{"formula": "β-gallium sesquioxide", "case": "N–Li defect pair (NO–LiGa), charge +3, on the O site with 3 Ga at 1.84 to 1.94 Å and the Ga site with 4 O at 1.84 to 1.87 Å, atom: Li with 4 O at 1.73 to 1.96 Å, 2 Ga at 2.35 to 2.57 Å and 1 N at 2.36 Å, part of the defect", "xc": "HSE06 ΔSCF on r²SCAN geometries", "remark": "such values missed their lab check, which had only other elements", "Li 1s core-level shift with respect to Li_Ga in the -2 charge state [eV]": 2.50}